Within HSE06+D3, Bi2YO4F in P4/mmm is found to have a ΔE_f of -2.26 eV per atom. The (001) surface of CsRhPb4 in P4/nbm was studied in GGA-PBE, where its γ_surf equals 0.18 J/m2. Within PBE, the Ni Σ5(100) twist grain boundary co-doped with B and Bi is found to have a solute segregation energy of -1.38 eV per solute and a Rice–Wang embrittling potency of 0.543 eV per solute. Within r2SCAN+rVV10, ZrDySb in I4/mmm (remark: 4f levels left out) is found to have a theoretical energy band gap of 0.00 eV. NbCsF6 in R-3 was studied in r²SCAN, where its high-frequency dielectric constant ε_∞ (r2SCAN) equals 2.20. Within r2SCAN+rVV10, LiB in R-3m is found to have an exfoliation energy normalised by in-plane area of 32.7 meV/Å^2 and an exfoliation energy without dispersion correction of 23.1 meV/Å^2. AsTe3 in P2/m (without spin polarization) was studied in r2SCAN+rVV10, where its theoretical energy band gap equals 0.08 eV. InScLa2 in Fm-3m was studied in GGA-PBE, where its volume per atom equals 30.7 Å3/atom. WSe2, doped with 10^19.3 cm⁻³ Ta, grown at 1100 °C with anion share 0.75 was studied in r2SCAN, where its decimal logarithm of the hole number density per cubic centimetre equals 18.86 and its solute supersaturation Δμ equals -0.959 eV. GaCuLa2Si in Cmcm was studied in r²SCAN, where its crystallographic density D_x equals 6.11 g/cm³, its cohesive energy per atom equals 4.51 eV per atom and its N(E_F) equals 0.539 per eV per atom. Within r²SCAN, HfNF in P2_1/m is found to have a crystallographic density D_x of 9.37 g/cm³, an energy relative to the most stable decomposition products of 17 meV/atom and a cohesive energy per atom of 6.84 eV per atom. Within optB86b-vdW, Li4Rb2O3 in I4/mmm is found to have a volume per atom of 13.0 Å3/atom.